crystal  symmetry  system  theory  average distance from each atom to its closest neighbor [Å]  distance between the top and bottom atomic planes of the slab [Å]  closest atom–atom distance [Å]
NbMo  P2/m  (100) surface, 9.3 Å film  DFT-PBEsol  2.611  7.988  2.461